Ge(100)-(2×1) surface with every dimer terminated by one H per atom, loaded with 0.8 HCl/nm², 1.28 nm² cell | r²SCAN+rVV10 (remark: a rebuilt layer, which a real surface needn't reach; from a provisional projection) | bond-averaged Cl-Ge ICOHP for added Cl atoms with Ge coordination number 1 -6.03 eV | mean chlorine–germanium bond order (ICOBI) for added chlorine bound to 1 Ge 0.85